Q: What does r2SCAN shifted to the HSE06 gap give for Ba<sub>2</sub>LaNbO<sub>6</sub> (C2/m)?
A: The static refractive index n(0) is 2.06, the clamped-ion dielectric permittivity ε(∞) is 4.25, the optical constant n at 589 nm is 2.11, the birefringence in the long-wavelength limit is 0.020, the optical anisotropy Δn (589 nm) is 0.022 and the Abbe no. is 31.

Task: estimate the r2SCAN result for RuSbPo (P21/c).
Answer: Ru 4d orbital occupancy per atom 7.5, occupied Ru 4d band center relative to the valence band maximum -2.15 eV, Sb 5s orbital occupancy per atom 1.7, occupied Sb 5s band center relative to the valence band maximum -9.40 eV, Sb 5p orbital occupancy per atom 3.2 and occupied Sb 5p band center relative to the valence band maximum -3.09 eV

Task: estimate the r2SCAN+rVV10 result for CsPuBr2Cl6 (P-1).
Answer: formation energy relative to the convex hull 52 meV per atom, cohesive energy of the solid 3.10 eV atom⁻¹, D<sub>calc</sub> 4.00 g/cc and spin-orbit-corrected formation energy per atom -1.602 eV atom⁻¹

Task: estimate the r2SCAN result for Nb2FeNiSn2 (I-42d).
Answer: modulus of rigidity 81.8 GPa, elastic modulus 210 GPa, Poisson's ratio ν 0.29, D<sub>calc</sub> 8.47 g/cc, incompressibility K 164 GPa and universal anisotropy index (5G_V/G<sub>R</sub> + K<sub>V</sub>/K<sub>R</sub> − 6) 0.20

Task: estimate the r2SCAN result for VPt (P4/mmm).
Answer: ρ × λ (worst axis) 10.6 ×10⁻¹⁶ Ω m²

Task: estimate the r2SCAN result for Sr<sub>3</sub>Al<sub>8</sub> (Immm).
Answer: V/N 25 Å³/atom

Task: estimate the r2SCAN+rVV10 result for Ba<sub>4</sub>AsPO (Cmcm).
Answer: P 3p orbital occupancy per atom 4.8, occupied P 3p band center relative to the valence band maximum -0.85 eV, O 2p orbital occupancy per atom 5.3 and occupied O 2p band center relative to the valence band maximum -2.78 eV

Task: estimate the r2SCAN result for Ti<sub>2</sub>Fe<sub>3</sub>Pt<sub>4</sub> (C2/m).
Answer: shortest Fe–Fe bond length 2.68 Å, nearest-neighbour bond length d(Ti–Pt) 2.68 Å and nearest-neighbour bond length d(Ti–Fe) 2.72 Å